Simulation summary

BiSc4Se2 in Cmcm was studied in r2SCAN, where its net moment equals 0.00 μB per atom.

Ba3GaIr2 in P21/c was studied in r2SCAN, where its net moment equals 0.00 μB per atom.

Na4O4Pb in P-1 was studied in r2SCAN+rVV10, where its net moment equals 0.00 μB per atom.

alpha-Mg2O7V2 was studied in r2SCAN, where its net moment equals 0.00 μB per atom.

Li2TiSiO5 in P4/nmm was studied in r2SCAN+rVV10, where its net moment equals 0.00 μB per atom.

Within r2SCAN, ErTaC2 in R-3m (remark: 4f moments left out) is found to have a net moment of 0.00 μB per atom.

AsO56Se7Te16 in Cm was studied in HSE06+D3, where its net moment equals 0.00 μB per atom.

Mg7O24Si8 in C2/m was studied in r2SCAN, where its net moment equals 0.00 μB per atom.

Ca3NPd in Pnma was studied in r2SCAN, where its net moment equals 0.00 μB per atom.

Within r2SCAN, ferroelectric Al2BaO4 is found to have a net moment of 0.00 μB per atom.

Ca4NF5 in P2/m was studied in r2SCAN+rVV10, where its net moment equals 0.00 μB per atom.

Within r2SCANh, AsBi7Ga16S32 in I4 is found to have a net moment of 0.00 μB per atom.

Within r2SCAN+U, MoO5Ta in C2/c (remark: the magnetic order is undecided) is found to have a net moment of 0.14 μB per atom.

S3SbSc in C2/m was studied in optB86b-vdW, where its net moment equals 0.00 μB per atom.

ZnNiTe3O8 in C2 was studied in HSE06, where its net moment equals 0.00 μB per atom.

Within r2SCAN, Sn2Te3 in R-3m is found to have a net moment of 0.00 μB per atom.